cotunnite-type CaH2 (Pnma) / hybrid DFT (HSE06) / calculated VBM–CBM gap: 4.05 eV
monoclinic AsIO4 (#15) / r²SCAN+D4 / mean atomic volume: 15.5 A^3/atom
ZrCu2Zn (Fm-3m) / DFT (PBEsol) / formation energy per atom: -0.25 eV atom⁻¹
anti-CdI2-type Ti2O (#164) / DFT (r2SCAN) / mean atomic volume: 12.1 A^3/atom
NaSrAlWO6 (F-43m) / r²SCAN+rVV10 / net magnetic moment μ: 0.00 μB per atom
rhombohedral CaAc3P2Te2 (#166) / DFT (r2SCAN) / mean atomic volume: 33.1 A^3/atom
LiPHF5 (P-1) / DFT (r2SCAN) / mean atomic volume: 10.9 A^3/atom
cubic GaCl (#225) / vdW-DF3-opt2 / mean atomic volume: 27.1 A^3/atom
La3Ge (Pm-3m) / DFT (r2SCAN) / D_calc: 6.96 g/cc / formation energy with respect to competing phases: 121 meV atom⁻¹ / E_coh per atom: 4.37 eV atom⁻¹ / D(EF): 1.30 per eV per atom
cubic BiWO3 (#221) / DFT (PBEsol) / formation energy per atom: -1.27 eV atom⁻¹
NaBeF3 (Cc) / DFT (r2SCAN) / electronic part of the relative permittivity (εel): 1.75
B2 ScCd (Pm-3m) / r²SCAN+rVV10 / D_calc: 6.06 g/cc / formation energy with respect to competing phases: -65 meV atom⁻¹ / E_coh per atom: 3.10 eV atom⁻¹ / D(EF): 0.80 per eV per atom
TlC2N3 (Imm2) / r²SCAN, of the electrons alone, at long wavelengths / linear birefringence: 0.552 / refr. index: 1.888
Zn2Sb3Br (C2/c) / hybrid DFT (HSE06) / calculated VBM–CBM gap: 1.68 eV
orthorhombic ZnBeSi2O6 (#21) / DFT (r2SCAN) / D_calc: 3.06 g/cc / E_coh per atom: 5.89 eV atom⁻¹
orthorhombic PdPS (#60) / derived from perturbation theory for the dielectric response (r²SCAN) / maximum refractive index n over all polarization directions: 3.78 / average Born effective charge of Pd: -0.73 e